cubic strontium fluoride (space group No. 225) was studied in BSE on r2SCAN, where its linear dichroism at the F 1s absorption edge equals 0.00 Mb and its BSE depth of the lowest-energy F K-edge XAS peak below the CBM equals 1.5 eV.
OF2 (space group Imm2) was studied in BSE on r2SCAN, where its linear dichroism at the F 1s absorption edge equals 10.88 Mb and its BSE depth of the lowest-energy F K-edge XAS peak below the CBM equals 8.2 eV.
xenon difluoride (space group No. 139) was studied in BSE on r2SCAN, where its linear dichroism at the F 1s absorption edge equals 7.91 Mb and its BSE depth of the lowest-energy F K-edge XAS peak below the CBM equals 4.6 eV.
nitrogen(III) fluoride (space group No. 161) was studied in BSE on r2SCAN, where its linear dichroism at the F 1s absorption edge equals 2.97 Mb and its BSE depth of the lowest-energy F K-edge XAS peak below the CBM equals 8.7 eV.
nitrogen oxide trifluoride (space group No. 14) was studied in BSE on r2SCAN, where its linear dichroism at the F 1s absorption edge equals 8.31 Mb and its BSE depth of the lowest-energy F K-edge XAS peak below the CBM equals 7.1 eV.